r²SCAN on HSE06 geometries gives an oxygen–silicon defect pair (O(N)–Si(B)) in c-boron nitride (charge +1, spin 1/2, about Cs symmetry, nucleus: B with 4 N at 1.53 to 1.57 Å, 2.51 Å from the atom with the most spin, mean of 2 alike) (remark: this charge is never the stable one; in a test radical the isotropic part was over 25% off the all-electron value) a ¹¹B Fermi contact term A_iso of 12.5 MHz and an A_dip(¹¹B) (A∥ = A_iso + 2A_dip) of 0.84 MHz.